CdHgMgS3 (C222_1, #20) by DFT (PBEsol) -> mean atomic volume 24.2 Å3/atom
ordered Ta0.5Nb1.5CoSi2 (Cm, #8) by GAM (remark: doubtful: it includes the strain energy of another functional's geometry) -> ΔEf -1.08 eV per atom
ordered Sn1.5Ge3.5Pb (Cm, #8) by TPSS (remark: doubtful: it includes the strain energy of another functional's geometry) -> ΔEf 0.18 eV per atom
AsCu3S3Se (Cm, #8) by MACE-MPA-0 (machine-learned potential) -> lowest zone-centre optic mode frequency (negative when imaginary) 72.83 cm-1
C2H4N2S2 (P21/c), at 2 GPa by vdW-DF2 -> mean atomic volume 11.7 Å3/atom
Mn3RhTi4 (P4/mmm, #123) by r²SCAN-L -> near-Fermi-level density of states (DOS, window half-width ≈ 0.2 eV) 0.860 states/eV per atom
GaNbPt6 (P4/mmm, #123) by r2SCAN meta-GGA -> compression modulus 251 GPa
Ba3SrGe2O6 (P-3m1), +2% biaxial strain in the (10-10) plane, other dimensions held by r2SCAN meta-GGA (remark: doubtful) -> electron effective mass m* 1.19 m_e
Gd3NbO7 (C2221), at 5 GPa by r2SCAN meta-GGA -> largest atomic spin magnetic moment 6.747 Bohr magnetons
MnNi7 (P-6m2) by HSE06 hybrid DFT -> computed VBM–CBM gap 0.00 eV
Ag3Cu3In2 (R-3m, #166), (10-10)-plane biaxial strain: -3% by DFT (PBEsol) (remark: doubtful) -> E(ε) − E(0) 13.38 meV/atom
GeSn2 (P-3m1, #164) by HSE06 hybrid DFT -> computed VBM–CBM gap 0.00 eV
Ge3Pb (P-4m2, #115), using the SnGe3 cell parameters by DFT-LDA (remark: without LO-TO splitting) -> highest Γ-point phonon frequency 269 cm-1
Au2K2Se4Ti (C222, #21) by SevenNet-l3i5+D3(BJ) (machine-learned potential) (remark: without LO-TO splitting) -> highest Γ-point phonon frequency 272 cm-1
InAlPSb (R3m) by r2SCAN meta-GGA -> ΔEf -0.28 eV per atom
ordered AgInS1.5Te0.25Se0.25 (P1, #1) by PET-MAD-S 1.6 (machine-learned potential) (remark: without LO-TO splitting) -> highest Γ-point phonon frequency 310 cm-1